Calculated properties

At the r²SCAN level, the (100) surface of rock-salt SrO (Fm-3m) shows an ionization energy of 3.75 eV.

At the r²SCAN level, TbFe₂Ge₂ (I4/mmm, #139) shows a volume of 16.7 Å³/atom.

At the r²SCAN level, Sc$_{2}$SbS (R-3m) shows a density of 4.75 g/cm³, an energy above competing phases of 75 meV/atom, a cohesive energy of 4.94 eV/atom and a states at Fermi level of 0.47 per eV per atom.

According to Boltzmann equation in r²SCAN+rVV10, BaAu$_{2}$GeS$_{4}$ (I222) has a share of the lattice thermal conductivity that is tunnelling between modes in r2SCAN with dispersion forces at 300 K of 4.85 %, a ratio of the best direction's lattice thermal conductivity to the worst's at 300 K by the Boltzmann equation in r2SCAN of 3.61, a lattice thermal conductivity in its worst direction at 300 K by the Boltzmann equation in r2SCAN of 0.67 W/(m K), a mean width of the phonons, as a share of their frequency, in r2SCAN with dispersion forces at 300 K of 3.3 % and a mean lattice thermal conductivity at 300 K by the Boltzmann equation in r2SCAN of 1.45 W/(m K).